First-principles data

| Formula | Symmetry | Theory | Remark | Lowest direct band-to-band transition energy minus band gap in DD-r2SCANH [eV] |
|---|---|---|---|---|
| ordered HfSe0.5S2.5 | No. 6 | DD-r2SCANH with spin-orbit coupling | - | 0.17 |
| SnHfO4 | No. 13 | DD-r2SCANH with spin-orbit coupling | - | 0.04 |
| MgGeTeO6 | No. 163 | DD-r2SCANH with spin-orbit coupling | - | 0.09 |
| Sn2Zn2SbP3 | No. 5 | DD-r2SCANH with spin-orbit coupling | - | 0.00 |
| CdK6Te4 | No. 186 | DD-r2SCANH with spin-orbit coupling | - | 0.00 |
| GaInS3 | No. 36 | DD-r2SCANH with spin-orbit coupling | - | 0.14 |
| LaY3Sc4O12 | Pm | DD-r2SCANH with spin-orbit coupling | - | 0.00 |
| AlInBeTe4 | No. 82 | DD-r2SCANH with spin-orbit coupling | - | 0.14 |
| Ga2Sn2S5 | Pna21 | DD-r2SCANH with spin-orbit coupling | - | 0.09 |
| SrTa2O6 | C2/c | DD-r2SCANH with spin-orbit coupling | - | 0.04 |
| AgHg2AlS4 | I-42m | DD-r2SCANH with spin-orbit coupling | - | 0.03 |
| Tl4SiS4 | No. 9 | DD-r2SCANH with spin-orbit coupling | - | 0.29 |
| fluorite CdF2 | Fm-3m | DD-r2SCANH with spin-orbit coupling | - | 0.55 |
| InNaGe2O6 pyroxene | - | DD-r2SCANH with spin-orbit coupling | - | 0.26 |
| CrMg3N4 | No. 31 | DD-r2SCANH | - | 0.15 |
| NbTaO2N2 | No. 12 | DD-r2SCANH with spin-orbit coupling | - | 0.07 |
| PbRb2O3 | No. 36 | DD-r2SCANH with spin-orbit coupling | - | 0.01 |
| ScNdBr3 | No. 12 | DD-r2SCANH | 4f levels left out | 0.17 |
| Rb2CdO2 | Pbcn | DD-r2SCANH with spin-orbit coupling | - | 0.03 |
| Y3InSe6 | Cmc21 | DD-r2SCANH with spin-orbit coupling | - | 0.22 |
| CuAu-I ordered In0.5Ga0.5As | No. 115 | DD-r2SCANH with spin-orbit coupling | - | 0.00 |
| SrBa2TeO6 | No. 148 | DD-r2SCANH with spin-orbit coupling | - | 0.12 |
| Ba2ZnTeO6 | Fm-3m | DD-r2SCANH with spin-orbit coupling | - | 0.00 |
| TiCu4Te4 | No. 121 | DD-r2SCANH with spin-orbit coupling | - | 0.24 |